crystal  case  theory  remark  energy change on going from the polar form to this one [meV per 8-atom cell]
monolayer of NbOCl2 isostructural with NbOI2  in a form with no polar shift, on the polar form's lattice  PBEsol  not checked against measurements  34.93
monolayer of NbOBr2 isostructural with NbOI2  at -2% strain along the metal-oxygen chain axis with the other axis held, in a form with no polar shift, on the polar form's lattice  r²SCAN+rVV10  not checked against measurements; it has no polar well  0.0
single-layer NbOI2 with the NbOI2 structure  nonpolar phase at the polar phase's lattice constants, under +2% biaxial strain  r²SCAN  not checked against measurements  189.75